DFT results

[RPBE//r2SCAN+rVV10] α-AlF3(01-12) with one extra AlF3 formula unit, reaction Al(CH3CN)2* + 3 F* → AlF3(CH3CN)2(g) at the added Al atom (originally bonded to 5 F), in-plane supercell area: 1.92 nm2 (remark: not checked against measurements; a state may be metastable): desorption energy of the etching product = 1.92 eV
[HSE06-D3(BJ)//r2SCAN+rVV10] fluorinated m-HfO2(-111), F areal density 18.3 × 10¹⁴ cm⁻², reaction Hf* + 4 F* → Hf vacancy + HfF4(g) at a top Hf atom (originally bonded to 6 F; already out on the surface, 6.3 Å from its lattice site), rebuilt surface structure, A_cell = 1.31 nm² (remark: not checked against measurements; the surface has many rebuilt forms, and lower ones may exist; the surface is metastable, as it has a lower form): desorption energy of the etching product = 2.46 eV
[r2SCAN+rVV10] bare α-Al2O3(0001), reaction AlCl3(THF)* + 3 H* (on O) → Al vacancy holding 3 H + AlCl3(THF)(g) at a top Al atom (originally bonded to 3 O), 1.37 nm² cell (remark: not checked against measurements; a state may be metastable): desorption energy of the etching product = 2.63 eV
[rev-vdW-DF2//r2SCAN+rVV10] HfF4(-111), reaction Hf(CH3)3* + F* → Hf vacancy + HfF(CH3)3(g) at a top Hf atom (originally bonded to 6 F), 1.78 nm² cell (remark: not checked against measurements): desorption energy of the etching product = 1.69 eV
[r2SCAN+rVV10] SnF4(001), reaction Sn(PEt3)2* + 4 F* → Sn vacancy + SnF4(PEt3)2(g) at a top Sn atom (originally bonded to 6 F), 1.65 nm² cell (remark: not checked against measurements; a state may be metastable): desorption energy of the etching product = 3.96 eV
[ωB97M-V//r2SCAN+rVV10] MgF2(110), reaction Mg(NH2)* + F* → Mg vacancy + MgF(NH2)(g) at a top Mg atom (originally bonded to 5 F), in-plane supercell area: 1.58 nm2 (remark: not checked against measurements; a state may be metastable): desorption energy of the etching product = 5.47 eV